compound	symmetry	method	remark	result	lab value
BiPO$_4$	I-42m	r2SCAN meta-GGA	-	formation energy -2.1 eV/atom	BiPO4 (monoclinic, P21/c): formation enthalpy -1173 kJ/mol
rubidium zinc aluminum phosphide RbZnAlP$_2$	Cccm	r2SCAN meta-GGA	-	theoretical band gap 1.4 eV	-
lithium calcium antimonide LiCaSb	Pnma	HSE06+D3	-	theoretical least direct gap 0.97 eV; density 4.14 g/cm³; energy above competing phases -117 meV/atom	-
(NO$_2$)BF$_4$	Cm	optB86b-vdW	-	theoretical band gap 3.0 eV	-
RbC$_2$O$_2$	C2/m	DD-r2SCANH with spin-orbit coupling	-	theoretical band gap 6.2 eV	-
Hg(OH)F	P2$_1$2$_1$2$_1$	HSE06 hybrid DFT	-	theoretical least direct gap 3.11 eV; theoretical band gap with spin-orbit coupling 2.73 eV	-
PbUO$_2$F$_6$	R-3	the Bethe-Salpeter equation (on r2SCAN's bands)	-	binding energy of the lowest singlet exciton by the Bethe-Salpeter equation 2.994 eV; height of the first bright exciton above the lowest singlet 2013 meV; total oscillator strength of the first bright exciton 0.89 per nm³; height of the lowest singlet exciton above the lowest triplet 563.6 meV	-
NaAuTe	Cmcm	r2SCAN meta-GGA	-	magnetic moment 0.0 μB/atom	-
Sr$_2$MnZnSb$_2$F$_2$	P-4m2	r2SCAN meta-GGA	or more	hole mass in the heaviest direction 50 mₑ	-
Sn$_4$P$_3$S	Pm-3m	DFT (PBEsol)	-	logarithmic mean energy of the phonons that couple 18.2 meV; London penetration depth without defects 40 nm; coherence length without defects 179 nm; spread of the superconducting gap over the Fermi surface 30 %; product of λ and the phonons' mean square energy 275 meV²	-
Rb$_2$BiSbTe$_4$	P2/m	r2SCAN+rVV10	-	density 5.59 g/cm³; energy above competing phases 1 meV/atom; cohesive energy 2.79 eV/atom	-
rubidium copper oxide RbCuO	I4/mmm	an independent-particle absorption spectrum (r2SCAN, shifted to HSE06's gap)	-	electronic permittivity by independent particles 3.47; long-wave birefringence by independent particles 0.116; long-wave refractive index by independent particles 1.86; Abbe number 12.8; theoretical height of the onset of absorption above the band gap 0.34 eV	-
CdSb7As	P3m1	DFT (PBEsol)	-	formation energy 0.0 eV/atom	-
intermetallic Ti$_4$Re$_3$Al	Im-3m	PBEsol with the coupling to phonons	-	Sommerfeld coefficient γ 35.17 mJ/(mol K²)	-
palladium hydride PdH	P6$_3$/mmc	r2SCAN meta-GGA	-	density 10.37 g/cm³; cohesive energy 3.26 eV/atom; states at Fermi level 0.248 per eV per atom	PdH (Fm-3m): cohesive energy 3.29 eV per atom
MoSI	F-43m	r2SCAN meta-GGA	-	theoretical band gap 1.1 eV	-